Calculated properties

We ran r2SCAN meta-GGA on a Ca substitutional on Al in GaAl3P4 (gallium aluminum phosphide) (space group P-43m, #215) (ordered alloy) and found that its N_unpaired (q = 0) is 1 and its N_unpaired (q = -1) is 0.0.

When a Zn substitutional on In in InAlP2 (indium aluminum phosphide) (space group P-4m2, #115) is calculated with r2SCAN meta-GGA, the N_unpaired (q = 0) is 1, the N_unpaired (q = -1) is 0.0 and the local magnetic moment on the Zn atom in charge state 0, within its PAW sphere is 0.03 Bohr magnetons.

We ran r²SCAN+rVV10 on Fe on Zn's site in MgZnSe2 (space group P-4m2) (an ordered alloy) and found that its N_unpaired (q = +1) is 5, its N_unpaired (q = 0) is 4, its local magnetic moment on the Fe atom in charge state +1, within its PAW sphere is 3.74 Bohr magnetons and its local magnetic moment on the Fe atom in charge state 0, within its PAW sphere is 3.45 Bohr magnetons.

When vanadium (V, which isn't a vacancy) on Mo's site in 2H-MoTe2 (space group P63/mmc) is calculated with r²SCAN+rVV10, the N_unpaired (q = 0) is 1, the N_unpaired (q = -1) is 0.0 and the local magnetic moment on the V atom in charge state 0, within its PAW sphere is 0.64 Bohr magnetons.